r²SCAN ΔSCF on r²SCAN+rVV10 geometries gives an S atom (bonded to H and C, and to Ni of the surface) of intact adsorbed EtSH on clean NiAl(110) surface (surface concentration Γ = 1.08 nm⁻²) (remark: its lab check passed, but had no case like this) a core-level S 2p3/2 binding energy (from the Fermi level, calibrated to one measured line) of 163.69 eV.
PBEsol ΔSCF on r²SCAN+rVV10 geometries predicts that an S atom (in ClOS; bonded to O and Cl) of reacted SOCl2 (split into ClOS (on Si) and Cl (on Si)) on hydrogen-passivated Si(100)-2×1 surface with a single H on every dimer atom (surface concentration Γ = 0.85 nm⁻²) (remark: its lab check passed, but had no case like this; other products may be lower; less sure, as electrons probably drifted into a level that the hole pulls down) has a core-level S 2p3/2 binding energy (from the vacuum level of the adsorbate-free surface, calibrated to one measured line) of 169.24 eV.
RPBE ΔSCF on r²SCAN+rVV10 geometries predicts that an S atom (in C2H5S; bonded to C, and to 3 W of the surface) of the adsorbed product of the step EtSH → SEt* + H* (EtSH dissociates at a bond to H) on bare W(110) slab (surface concentration Γ = 0.88 nm⁻²) (remark: its lab check passed, but had no case like this; the product may have lower forms) has a core-level S 2p3/2 binding energy (from the Fermi level, calibrated to one measured line) of 162.92 eV.
r²SCAN ΔSCF on r²SCAN+rVV10 geometries predicts that an S atom (bonded to H and C, and to Ru of the surface; donating an H bond to O) of intact adsorbed MeSH on 0.25 ML O(hcp)/Ru(0001)-(2×2) (surface concentration Γ = 0.99 nm⁻²) (remark: its lab check passed, but had no case like this) has a core-level S 2p3/2 binding energy (from the Fermi level, calibrated to one measured line) of 163.44 eV.
r²SCAN ΔSCF on r²SCAN+rVV10 geometries predicts that an S atom (bonded to H and C, and to Si of the surface) of intact adsorbed BuSH on dehydrated a-SiO2 surface carrying free OH groups (1.4 per nm²) alongside strained, exposed Si atoms (surface concentration Γ = 0.69 nm⁻²) (remark: its lab check passed, but had no case like this; one small patch, and a learned potential made the glass; the surface is metastable, as it has a lower form) has a core-level S 2p3/2 binding energy (from the vacuum level of the adsorbate-free surface, calibrated to one measured line) of 170.81 eV.
r²SCAN ΔSCF on r²SCAN+rVV10 geometries gives an S atom (bonded to H and C, and to Mo of the surface) of intact adsorbed PhSH on half-monolayer (2×1) phase of O in triply coordinated sites on Mo(110) (surface concentration Γ = 0.89 nm⁻²) (remark: its lab check passed, but had no case like this) a core-level S 2p3/2 binding energy (from the Fermi level, calibrated to one measured line) of 163.92 eV.
PBEsol ΔSCF on r²SCAN+rVV10 geometries gives an S atom (bonded to H and C, and to Ir of the surface; donating an H bond to O) of intact adsorbed BuSH on Ir(111) with a quarter monolayer of O adsorbed at fcc hollows in a (2×2) pattern (surface concentration Γ = 0.98 nm⁻²) (remark: its lab check passed, but had no case like this) a core-level S 2p3/2 binding energy (from the Fermi level, calibrated to one measured line) of 163.36 eV.
HSE06 ΔSCF on r²SCAN+rVV10 geometries gives an S atom (bonded to 2 H, and to Ga of the surface; donating an H bond to O) of intact adsorbed H2S on clean amorphous InGaZnO4 surface (surface concentration Γ = 0.86 nm⁻²) (remark: its lab check passed, but had no case like this; one small patch, and a learned potential made the glass; at best metastable, as a reacted form is lower) a core-level S 2p3/2 binding energy (from the vacuum level of the adsorbate-free surface, calibrated to one measured line) of 169.69 eV.
r²SCAN ΔSCF on r²SCAN+rVV10 geometries gives an S atom (in C2H5S; bonded to C, and to N and Si of the surface) of reacted EtSH (split into C2H5S (on N and Si) and H (on Si)) on clean β-Si3N4(0001) surface (surface concentration Γ = 0.67 nm⁻²) (remark: its lab check passed, but had no case like this; the surface is metastable, as it has a lower form; other products may be lower) a core-level S 2p3/2 binding energy (from the vacuum level of the adsorbate-free surface, calibrated to one measured line) of 170.54 eV.
HSE06 ΔSCF on r²SCAN+rVV10 geometries gives an S atom (bonded to 2 C) of gaseous diethyl sulfide (Et2S) (isolated molecular species) a core-level S 2p3/2 binding energy (from the vacuum level, calibrated to one measured line) of 168.48 eV and a core-level S 2p3/2 binding-energy shift (relative to S bonded to 2 H in gaseous H2S) of -1.72 eV.
r²SCAN ΔSCF on r²SCAN+rVV10 geometries predicts that an S atom (in C2H5S; bonded to C, and to 3 Co of the surface) of the adsorbed product of the step EtSH → SEt* + H* (EtSH dissociates at a bond to H) on bare Co(0001) slab (surface concentration Γ = 1.19 nm⁻²) (remark: its lab check passed, but had no case like this; the product may have lower forms) has a core-level S 2p3/2 binding energy (from the Fermi level, calibrated to one measured line) of 162.11 eV.
PBEsol ΔSCF on r²SCAN+rVV10 geometries gives an S atom (in F3S; bonded to 3 F, and to Co of the surface) of reacted SF6 (split into F3S (on Co) and 3 × F (on Si)) on bare CoSi2(111), ending in a Si-Co-Si trilayer (coverage 0.91 per nm²) (remark: its lab check passed, but had no case like this; other products may be lower) a core-level S 2p3/2 binding energy (from the Fermi level, calibrated to one measured line) of 167.32 eV.
r²SCAN ΔSCF on HSE06+D3(BJ) geometries predicts that the mean line of the regular S atoms inside the monolayer MoS2 in a stack of amorphous Al2O3 on monolayer MoS2 (remark: one small model of the interface) has a core-level S 2p3/2 binding energy (from the valence band maximum of monolayer MoS2, calibrated to one measured line) of 161.00 eV.
HSE06 ΔSCF on r²SCAN+rVV10 geometries gives an S atom (bonded to H and C, and to Hf of the surface; donating an H bond to O) of intact adsorbed EtSH on bare monoclinic HfO2(001) (coverage 0.95 per nm²) (remark: its lab check passed, but had no case like this; the surface is metastable, as it has a lower form; at best metastable, as a reacted form is lower) a core-level S 2p3/2 binding energy (from the vacuum level of the adsorbate-free surface, calibrated to one measured line) of 169.20 eV.
PBEsol ΔSCF on r²SCAN+rVV10 geometries gives an S atom (bonded to C, and to Rh of the surface) of intact adsorbed COS on bare Rh(111) slab (surface concentration Γ = 1.01 nm⁻²) (remark: its lab check passed, but had no case like this; at best metastable, as a reacted form is lower) a core-level S 2p3/2 binding energy (from the Fermi level, calibrated to one measured line) of 163.43 eV.
r²SCAN ΔSCF on r²SCAN+rVV10 geometries gives an S atom (in CH3O3S; bonded to 3 O and C) of reacted MeSO3H (split into CH3O3S (on Zr) and H (on O)) on hydroxylated m-ZrO2(-111) at a bridging OH coverage of 4.5 nm⁻² (surface concentration Γ = 0.75 nm⁻²) (remark: its lab check passed, but had no case like this; other products may be lower) a core-level S 2p3/2 binding energy (from the vacuum level of the adsorbate-free surface, calibrated to one measured line) of 173.59 eV.